formula	symmetry	system	functional	remark	principal ²⁷Al hyperfine value (smallest in size) [MHz]	principal ²⁷Al hyperfine value (middle in size) [MHz]	principal ²⁷Al hyperfine value (largest in size) [MHz]
alpha-Al2O3	R-3c, rhombohedral	La-O pair (La_Al–O_i), charge +1, spin 1/2, about C1 symmetry, nucleus: Al with 6 O at 1.77 to 1.96 Å, 1.78 Å from the atom with the most spin	HSE	the isotropic part lacks core polarization	-12.6	-16.9	-17.7
wurtzite AlN	P63mc	vanadium (V, which isn't a vacancy) on Al's site, charge -1, spin 3/2, about C1 symmetry, nucleus: Al with 4 N at 1.83 to 1.91 Å, 3.12 Å from the atom with the most spin	HSE	the isotropic part lacks core polarization	7.09	7.67	8.99